HSE gives a neutral oxygen interstitial in tetragonal Ca4MgAg3 [P4/mmm, no. 123] (32-atom host supercell) an electronic density of states near the Fermi level (within about 0.4 eV) of 0.585 states/eV per atom. r²SCAN gives Zn substituting for Li in Li2OsCl6 [R-3] (1 in 8) an electronic density of states near the Fermi level (within about 0.4 eV) of 0.294 states/eV per atom, an electron spin polarization in an energy window around EF of -97.42 %, a M_tot per cell of 7 Bohr magnetons and a maximum site-projected spin moment of 1.179 Bohr magnetons. HSE12 predicts that monoclinic Sr7CaSb2As2 [C2, no. 5] (intermediate pair) has an electronic density of states near the Fermi level (within about 0.4 eV) of 0.384 states/eV per atom. r²SCAN gives hexagonal Hf5Al [P-62m, no. 189] an electronic density of states near the Fermi level (within about 0.4 eV) of 0.695 states/eV per atom. GGA-PBEsol predicts that La substituting for U in UCoAs2 [P4/nmm] (1 in 8) (remark: doubtful) has an electronic density of states near the Fermi level (within about 0.4 eV) of 1.488 states/eV per atom, an electron spin polarization in an energy window around EF of 42.98 %, a M_tot per cell of 14.12 Bohr magnetons and a maximum site-projected spin moment of 1.341 Bohr magnetons. r²SCAN predicts that orthorhombic LiLaGe2 [Pnma, no. 62] has an electronic density of states near the Fermi level (within about 0.4 eV) of 0.254 states/eV per atom. HSE03 gives orthorhombic YPdGa2 [Cmcm, no. 63] an electronic density of states near the Fermi level (within about 0.4 eV) of 0.359 states/eV per atom. r²SCAN gives tin incorporated on the indium sublattice in tetragonal Sr2Pt4Zn3In [P-4m2, no. 115] (1 in every 4 substituted) an electronic density of states near the Fermi level (within about 0.4 eV) of 0.344 states/eV per atom. r²SCAN predicts that beryllium incorporated on the gold sublattice in A15 Ta3Au [Pm-3n, no. 223] (1 in every 8 substituted) has an electronic density of states near the Fermi level (within about 0.4 eV) of 0.944 states/eV per atom. vdW-DF-C09 predicts that Ti2CoIn [P-1] has an electronic density of states near the Fermi level (within about 0.4 eV) of 0.874 states/eV per atom. GGA-PBEsol predicts that monoclinic Sc6As4SeS [C2, no. 5] has an electronic density of states near the Fermi level (within about 0.4 eV) of 0.324 states/eV per atom and an energy of mixing ΔE_mix (reference states: Sc3As2Se and Sc3As2S, both in space group C2/c) of 0.780 meV atom⁻¹. GGA-PBEsol predicts that Pt substituting for Ir in MgIrP [P21/c] (1 in 8) has an electronic density of states near the Fermi level (within about 0.4 eV) of 0.234 states/eV per atom. GGA-PBEsol gives iron incorporated on the rhodium sublattice in cubic TiIr6Rh [Fm-3m, no. 225] (1 in every 4 substituted) an electronic density of states near the Fermi level (within about 0.4 eV) of 0.849 states/eV per atom, an electron spin polarization in an energy window around EF of 1.59 % and a maximum site-projected spin moment of 2.106 Bohr magnetons. optB88-vdW predicts that bismuth incorporated on the tin sublattice (site 1 of 2) in monoclinic Sn6AsTe3S2 [C2/m, no. 12] (1 in every 18 substituted) has an electronic density of states near the Fermi level (within about 0.4 eV) of 0.276 states/eV per atom. GAM gives a neutral Ta vacancy (next to 12 Al) in Ta2CuAl5 [P4/mmm] (32-atom cell) an electronic density of states near the Fermi level (within about 0.4 eV) of 0.491 states/eV per atom. r2SCAN-L predicts that rhombohedral Ca2Pt3Sn [R-3m, no. 166] has an electronic density of states near the Fermi level (within about 0.4 eV) of 0.436 states/eV per atom. vdW-DF2 predicts that hydrogen incorporated on the germanium sublattice (site 2 of 5) in monoclinic Si6CGe5 [Pm, no. 6] (1 in every 20 substituted) has an electronic density of states near the Fermi level (within about 0.4 eV) of 0.144 states/eV per atom. rev-vdW-DF2 predicts that a neutral yttrium vacancy in rhombohedral Y2Rh3Cu [R-3m, no. 166] (24-atom host supercell) (remark: doubtful: the average over energy may be far from the value at the Fermi level itself, and can even change the other way) has an electronic density of states near the Fermi level (within about 0.4 eV) of 0.816 states/eV per atom. optB88-vdW gives monoclinic La3Al4Sn2 [C2/m, no. 12] an electronic density of states near the Fermi level (within about 0.4 eV) of 0.408 states/eV per atom. r2SCAN+SOC gives tantalum incorporated on the scandium sublattice in hexagonal ScTe [P63/mmc, no. 194] (1 in every 16 substituted) an electronic density of states near the Fermi level (within about 0.4 eV) of 0.676 states/eV per atom. GGA-PBEsol predicts that a neutral Rh vacancy (site 2 of 2) in Rh2PtAl [I-4m2] (32-atom cell) has an electronic density of states near the Fermi level (within about 0.4 eV) of 0.894 states/eV per atom. optPBE-vdW predicts that a neutral Ti vacancy (8-fold site) in Ti3Co5B2 [P4/mbm] (40-atom cell) has an electronic density of states near the Fermi level (within about 0.4 eV) of 0.631 states/eV per atom. BEEF-vdW predicts that magnesium incorporated on the silicon sublattice in Heusler Co2FeSi (1 in every 8 substituted) has an electronic density of states near the Fermi level (within about 0.4 eV) of 0.847 states/eV per atom, a M_tot per cell of 44.08 Bohr magnetons and a maximum site-projected spin moment of 2.845 Bohr magnetons. BEEF-vdW gives rhombohedral Y3Sc5S8 [R-3m, no. 166] an electronic density of states near the Fermi level (within about 0.4 eV) of 0.546 states/eV per atom.